Computed values

gas-phase dissociative ionization e⁻ + HfF2(NMe2) → HfF(NMe2)⁺ + F + 2 e⁻
functional: CCSD(T)//ωB97X-D3(BJ)
remark: not checked against measurements
thermochemical threshold energy at 0 K: 13.30 eV

gas-phase dissociative ionization e⁻ + TaEtCl4 → TaCl4 + C2H5⁺ + 2 e⁻
functional: PBE0-D3(BJ)//ωB97X-D3(BJ)
remark: not checked against measurements
thermochemical threshold energy at 0 K: 10.34 eV

dissociative electron attachment to gas-phase OsOF4 yielding F⁻ and OsOF3
functional: r²SCAN-D4//ωB97X-D3(BJ)
remark: not checked against measurements
thermochemical threshold energy at 0 K: 0.54 eV

the gas-phase dissociative electron attachment e⁻ + W(OH)2 → W(OH) + OH⁻
functional: CCSD(T)//ωB97X-D3(BJ)
remark: not checked against measurements; a ground state's spin is unsure
thermochemical threshold energy at 0 K: 3.57 eV

dissociative attachment process e + AsFBr2 → F + AsBr2⁻ in the gas phase
functional: B2GP-PLYP-D3(BJ)//ωB97X-D3(BJ)
remark: not checked against measurements; a ground state's spin is unsure
thermochemical threshold energy at 0 K: 2.53 eV

dissociative attachment process e + ZrI4 → I + ZrI3⁻ in the gas phase
functional: PBE0-D3(BJ)//ωB97X-D3(BJ)
remark: not checked against measurements; a ground state's spin is unsure
thermochemical threshold energy at 0 K: 1.59 eV

the gas-phase dissociative ionization e⁻ + Co(SiH3) → Co⁺ + SiH3 + 2 e⁻
functional: B2GP-PLYP-D3(BJ)//ωB97X-D3(BJ)
remark: not checked against measurements
thermochemical threshold energy at 0 K: 9.92 eV

the gas-phase dissociative electron attachment e⁻ + GaHBr2 → GaBr2⁻ + H
functional: PBE0-D3(BJ)//ωB97X-D3(BJ)
remark: not checked against measurements
thermochemical threshold energy at 0 K: -0.01 eV

gas-phase ion-pair formation e⁻ + AsH2(NHtBu) → AsH(NHtBu)⁺ + H⁻ + e⁻
functional: r²SCAN-D4//ωB97X-D3(BJ)
remark: not checked against measurements
thermochemical threshold energy at 0 K: 8.82 eV

gas-phase dissociative electron attachment e⁻ + MoCp2(NH2) → MoCp(NH2) + Cp⁻
functional: r²SCAN-D4//ωB97X-D3(BJ)
remark: not checked against measurements
thermochemical threshold energy at 0 K: 1.66 eV

gas-phase electron–InH(NH2) collision process yielding the In(NH2)⁺ fragment ion, a neutral H atom and 2 free electrons
functional: CCSD(T)//ωB97X-D3(BJ)
remark: not checked against measurements
thermochemical threshold energy at 0 K: 8.94 eV

SiHCl2 + I⁺ + 2e⁻ channel in the electron ionization of gas-phase SiHCl2I
functional: CCSD(T)//ωB97X-D3(BJ)
remark: not checked against measurements
thermochemical threshold energy at 0 K: 13.36 eV

gas-phase dissociative electron attachment e⁻ + Zn(OH)(iPr-amd) → Zn(OH)⁻ + iPr-amd, iPr-amd: N,N'-diisopropylacetamidinato
functional: ωB97M-V//ωB97X-D3(BJ)
remark: not checked against measurements
thermochemical threshold energy at 0 K: 2.17 eV

MoSCl2 + Cl⁺ + 2e⁻ channel in the electron ionization of gas-phase MoSCl3
functional: B2GP-PLYP-D3(BJ)//ωB97X-D3(BJ)
remark: not checked against measurements; spin-contaminated
thermochemical threshold energy at 0 K: 16.53 eV

gas-phase dissociative electron attachment e⁻ + AlMe(OMe)2 → Al(OMe)2 + CH3⁻
functional: PBE0-D3(BJ)//ωB97X-D3(BJ)
remark: not checked against measurements
thermochemical threshold energy at 0 K: 3.53 eV

electron-induced heterolytic cleavage NFBr → NF⁺ + Br⁻ in the gas phase
functional: r²SCAN-D4//ωB97X-D3(BJ)
remark: not checked against measurements
thermochemical threshold energy at 0 K: 10.75 eV

electron-induced heterolytic cleavage RuF3(NH2) → RuF2(NH2)⁺ + F⁻ in the gas phase
functional: PBE0-D3(BJ)//ωB97X-D3(BJ)
remark: not checked against measurements; a ground state's spin is unsure
thermochemical threshold energy at 0 K: 9.08 eV

gas-phase dissociative ionization e⁻ + GaH2(NHMe) → GaH(NHMe) + H⁺ + 2 e⁻
functional: CCSD(T)//ωB97X-D3(BJ)
remark: not checked against measurements
thermochemical threshold energy at 0 K: 17.11 eV

the gas-phase ion-pair formation e⁻ + In(OEt) → In⁺ + OEt⁻ + e⁻
functional: CCSD(T)//ωB97X-D3(BJ)
remark: not checked against measurements
thermochemical threshold energy at 0 K: 7.57 eV

gas-phase ion-pair formation e⁻ + Mn(MeCp)(CO) → Mn(MeCp)⁻ + CO⁺ + e⁻
functional: r²SCAN-D4//ωB97X-D3(BJ)
remark: not checked against measurements
thermochemical threshold energy at 0 K: 14.64 eV

gas-phase dissociative ionization e⁻ + SH(OiPr) → SH⁺ + OiPr + 2 e⁻
functional: CCSD(T)//ωB97X-D3(BJ)
remark: not checked against measurements
thermochemical threshold energy at 0 K: 12.97 eV

gas-phase dissociative electron attachment e⁻ + IrCp(CO)(PF3) → Ir(CO)(PF3) + Cp⁻
functional: r²SCAN-D4//ωB97X-D3(BJ)
remark: not checked against measurements
thermochemical threshold energy at 0 K: 2.58 eV

gas-phase dissociative ionization e⁻ + SnH2(tBu) → SnH2⁺ (as loosely held pieces) + tBu + 2 e⁻
functional: B2GP-PLYP-D3(BJ)//ωB97X-D3(BJ)
remark: not checked against measurements
thermochemical threshold energy at 0 K: 8.98 eV

gas-phase Ru(N2)⁺ production via e⁻ + Ru(CO)(N2) → Ru(N2)⁺ + CO + 2e⁻
functional: PBE0-D3(BJ)//ωB97X-D3(BJ)
remark: not checked against measurements
thermochemical threshold energy at 0 K: 9.53 eV

the gas-phase dissociative electron attachment e⁻ + SnCl2(C2H4) → SnCl(C2H4) + Cl⁻
functional: r²SCAN-D4//ωB97X-D3(BJ)
remark: not checked against measurements
thermochemical threshold energy at 0 K: 0.06 eV

gas-phase dissociative electron attachment e⁻ + TiCp(NH2)3 → TiCp(NH2)2 + NH2⁻
functional: ωB97M-V//ωB97X-D3(BJ)
remark: not checked against measurements
thermochemical threshold energy at 0 K: 2.34 eV

gas-phase dissociative electron attachment e⁻ + Hthd → (CH3)3CC(OH)CHCO⁻ (rearranged) + tBu, parent molecule: 2,2,6,6-tetramethyl-3,5-heptanedione (enol)
functional: ωB97M-V//ωB97X-D3(BJ)
remark: not checked against measurements
thermochemical threshold energy at 0 K: 0.76 eV

dissociative attachment process e + InFBr → F + InBr⁻ in the gas phase
functional: B2GP-PLYP-D3(BJ)//ωB97X-D3(BJ)
remark: not checked against measurements
thermochemical threshold energy at 0 K: 2.16 eV

the gas-phase ion-pair formation e⁻ + InBr3(OMe2) → InBr3⁻ + Me2O⁺ + e⁻
functional: ωB97M-V//ωB97X-D3(BJ)
remark: not checked against measurements
thermochemical threshold energy at 0 K: 8.28 eV

gas-phase dissociative ionization e⁻ + ZrMeF2 → ZrF2 + CH3⁺ + 2 e⁻
functional: ωB97M-V//ωB97X-D3(BJ)
remark: not checked against measurements; a ground state's spin is unsure
thermochemical threshold energy at 0 K: 12.99 eV

dissociative electron attachment to gas-phase VI2 yielding I⁻ and VI
functional: PBE0-D3(BJ)//ωB97X-D3(BJ)
remark: not checked against measurements
thermochemical threshold energy at 0 K: 0.31 eV

the gas-phase ion-pair formation e⁻ + CH3CHF → CH3CH⁺ (rearranged) + F⁻ + e⁻, parent molecule: 1-fluoroethyl radical
functional: r²SCAN-D4//ωB97X-D3(BJ)
remark: not checked against measurements
thermochemical threshold energy at 0 K: 9.33 eV